Computed values

rev-vdW-DF2 run on an adlayer of MeCp on Ir(211), 1.82 nm² cell (remark: a forced packing, past saturation) finished: work function Φ at 3.8 nm⁻² = 3.85 eV, average net Bader charge on each adsorbate at 3.8 nm^-2 = -0.20 e, work function Φ at 4.4 nm⁻² = 4.12 eV, average net Bader charge on each adsorbate at 4.4 nm^-2 = -0.22 e
r2SCAN run on Al3Sc (space group Pm-3m), free-standing 1.18 nm thick (111) film, 5-atomic-layer slab, ordered H adsorption on the top side at a coverage of 3.5 × 10¹⁴ atoms/cm² (remark: this method missed its lab check on elements' work functions) finished: average work function of the top and bottom surfaces = 4.22 eV